Simulation summary

## rearranged, initially bare β-Si₃N₄(0001) with 4.0 N/nm² each replaced by 3 Br, lateral cell area of 1.50 nm²
r2SCAN+rVV10 results
remark: a rebuilt layer, which a real surface needn't reach; from a provisional projection
initial-state average ICOHP of the back bonds to N left unbroken, for surface Si that gains 1 added Br neighbours: -7.69 eV
final-state average ICOHP of the unbroken back bonds to N of surface Si atoms having 1 added Br neighbours: -7.98 eV